According to ωB97M-V//r²SCAN+rVV10, the reaction (O)2Zr(NEtMe)2* + H2O → (O)2Zr(NEtMe)(OH)* + HNEtMe (co-reactant's ligand exchange; following O-H* + Zr(NEtMe)4 → O-Zr(NEtMe)3* + HNEtMe and then O-H* + O-Zr(NEtMe)3* → (O)2Zr(NEtMe)2* + HNEtMe; the grafted Zr is bonded to four O of the surface) on hydroxylated monoclinic ZrO2(-111) with 4.5 bridging OH/nm² (in-plane supercell area 1.33 nm²) (remark: not checked against measurements; the reference surface relaxed to a lower form) has a precursor-state adsorption energy before reaction (negative = bound) of -1.42 eV, an energy change on going from the separated reactants to the separated products of 0.74 eV, a reaction energy for the lowest-energy site found, between separated reactants and separated products of -0.43 eV, a ΔE_rxn from the separated reactants to the adsorbed products, prior to desorption of -1.29 eV and an E_des of the gaseous product of 2.03 eV. At the RPBE//rev-vdW-DF2 level, the reaction Ru(Me-amd)2(CO)2* + O* → Ru(Me-amd)(CO)2* + CH3NC(CH3)(O)NCH3* on Ru(0001) (Me-amd: N,N'-dimethylacetamidinate) (remark: only an estimate, as no saddle converged) shows a ΔE‡ from the separately adsorbed reactants of 1.15 eV. At the r²SCAN ΔSCF on r²SCAN+rVV10 geometries level, a C atom (in C2H5; bonded to 2 H and C, and to Ir of the surface; one of 2 alike) of the adsorbed product of the step ZnEt* → Zn* + Et* (earlier: ZnEt2 dissociates at its bond to Et) on bare Ir(111) (coverage 0.98 per nm²) (remark: not checked against measurements; the product may have lower forms) shows a C 1s core-level shift vs. C bonded to 3 H and C in gaseous DEZ (adsorbate-free surface work function added) of -1.86 eV, an initial-state part of the C 1s shift (relative to C bonded to 3 H and C in gaseous ZnEt2, after adding the adsorbate-free surface's work function) of 1.51 eV and a final-state (screening) part of the C 1s shift (relative to C bonded to 3 H and C in gaseous ZnEt2, after adding the adsorbate-free surface's work function) of -3.37 eV. According to r²SCAN, an H atom (neighbours In at 1.72 Å (which has 5 O); nearest O at 2.38 and 2.66 Å) at interstitial H (charge -1; as H on metal; nearest metals In at 1.7 Å, Ga at 2.5 Å, Ga at 2.6 Å, Ga at 3.3 Å and Ga at 3.3 Å) in amorphous mixed oxide of indium, gallium and zinc in the atomic proportions 2:2:1 (remark: such values missed their lab check, which had only other elements; a learned potential made the glass; the structure isn't a minimum in HSE06; usually not the lowest form at this charge) has a NQCC C_Q for ²H of 0.057 MHz and an asymmetry parameter η of the electric field gradient tensor of 0.25. At the r²SCAN level, an extra H2O (molecular or dissociated to form two hydroxyls) in amorphous In2O3 (at a site beside a void where it rests at charge 0 as two hydroxyls, with O bonded to In at 2.16 Å, In at 2.29 Å, In at 2.31 Å, and O bonded to In at 2.12 Å, In at 2.24 Å, In at 2.63 Å) (remark: a learned potential made the glass; not checked against measurements, and a related check on crystals missed; one site in one model) shows an energy difference ΔE (two hydroxyls minus intact molecule) of -1.07 eV. At the r²SCAN ΔSCF on r²SCAN+rVV10 geometries level, an N atom (in C5H15N2Si; bonded to 2 C and Si) of the adsorbed product of the step O-H* + SiMe2(NMe2)2 → O-SiMe(NMe2)2* + CH4 on amorphous SiO2 with 4.1 OH per nm² (coverage 0.69 per nm²) (remark: its lab check passed, but had no case like this; one small patch, and a learned potential made the glass; the surface is metastable, as it has a lower form; the product may have lower forms) shows a N 1s core ionization energy (relative to the vacuum level of the surface with no adsorbate, calibrated using one experimental peak) of 403.93 eV. According to r²SCAN, a Zn atom (bonded to 4 O; 3.78 Å from the defect) at interstitial H (charge -1; as a hydroxyl; nearest metals Zn at 2.3 Å, In at 2.6 Å, In at 2.8 Å, Zn at 2.9 Å and In at 2.9 Å) in amorphous mixed oxide of indium, gallium and zinc in the atomic proportions 5:1:6 (remark: not checked against measurements; a learned potential made the glass; it may ionize in a larger cell; metals trap two of the electrons, and in HSE06 such forms are almost never as stable as charge +1; without the cell's charged background, about 0.2 eV higher per unit of positive charge; with the core hole its sign may differ) has a Zn 1s binding energy shift in the initial-state approximation, relative to the Zn mean in the pristine film of -0.03 eV and a Zn 1s binding energy shift in the initial-state approximation, relative to the same atom without the defect of 0.12 eV. According to harmonic transition-state theory on r²SCAN+rVV10//rev-vdW-DF2, MoOI2* → MoI2* + O* on Mo(321) (remark: the same calculation in rev-vdW-DF2 missed its lab check on barriers; a bond is so stretched that an adsorbate may be little more than its pieces; the barrier may be far too high, as the path may not begin at the reactant's lowest pose) has a 200 °C forward rate constant, log10(k/s⁻¹) of 5.9, a 300 °C forward rate constant, log10(k/s⁻¹) of 7.1 and a 400 °C forward rate constant, log10(k/s⁻¹) of 7.9. According to scalar-relativistic r²SCAN, the isolated neutral Pd–W diatomic system (lowest electronic state found, interaction energy divided by the bare nuclear Coulomb repulsion) (remark: not checked against measurements; lacks spin-orbit coupling, which matters here) has a screening function at r = 1.1 Å of 0.00323, a screening function at r = 1.2 Å of 0.00216, a screening function at r = 1.3 Å of 0.00143, a screening function at r = 1.4 Å of 0.000927, a screening function at r = 1.5 Å of 0.000585 and a screening function at r = 1.6 Å of 0.000352. At the r²SCAN+rVV10//rev-vdW-DF2 level, the reaction CH2CHCH2* → CH2CHCH* + H* on Al/Rh-terminated RhAl(110) (remark: the same calculation in rev-vdW-DF2 missed its lab check) shows an Ea from the adsorbed reactant of 1.00 eV. According to GGA-PBEsol, isolated Ru_ad on W(110) (biaxial tension, ε = 1.5%) (remark: the same calculation in r2SCAN+rVV10 missed its lab check on metal adatoms) has an adsorption energy relative to the free atom (negative = bound) of -7.682 eV. At the GGA-PBEsol level, Co solute atom in the Σ9 (221)/[1-10] symmetric tilt GB of face-centred cubic Cu (areal solute density 1/0.77 nm⁻²) (remark: the same calculation in r2SCAN missed its lab check) shows a segregation energy at the most stable site, relative to a substitutional site in bulk Cu (negative = favorable segregation) of 0.00 eV. At the r²SCAN-D4/SMD//B3LYP-D4 level, the aqueous reaction HF + GeHF3 → GeF4 + H2 (undissociated molecules at 1 mol/L in pure water, no explicit solvent) (remark: checked against only a few measurements; the continuum hydrates HF too weakly) shows a G(products) − G(reactants) at 25 °C of 1.3 kJ mol⁻¹. According to HSE06 on r²SCAN+rVV10 geometries, α-PbO2-phase TiO2 with 1 Al on the Ti sublattice and 1 Cl on the O sublattice per 8-f.u. supercell (lowest in energy of the arrangements tried, cell shape and volume relaxed) (remark: the same calculation in r2SCAN+rVV10 missed its lab check; these methods wrongly put other TiO2 phases below rutile; the α-PbO2-type cell's phonons weren't tested) has a ΔE vs. rutile of 17.9 meV per formula unit. At the HSE06 ΔSCF on r²SCAN+rVV10 geometries level, a Ti atom (in C9H21O3Ti; bonded to 3 O, and to N of the surface) of the adsorbed product of the step N-H* + Ti(OiPr)4 → N-Ti(OiPr)3* + iPrOH on β-Si3N4(0001) with 6.0 NH2 and 6.0 NH per nm² (coverage 0.67 per nm²) (remark: not checked against measurements; the product may have lower forms; less sure, as electrons probably drifted into a level that the hole pulls down; less sure for a transition metal in a compound) shows a core-level Ti 2p3/2 binding-energy shift (relative to Ti bonded to 4 O in gaseous Ti(OiPr)4) of -1.42 eV. At the r²SCAN on HSE06 geometries level, Al on Si's site next to Zn on Si's site in diamond cubic Si (space group Fd-3m) (charge 0, spin 1/2, about Cs symmetry, nucleus: Si with 1 Zn at 2.32 Å and 3 Si at 2.33 to 2.36 Å, 4.06 Å from the atom with the most spin) (remark: the cell is far too small for this state) shows a Voronoi spin population of the atom of 0.003 electrons.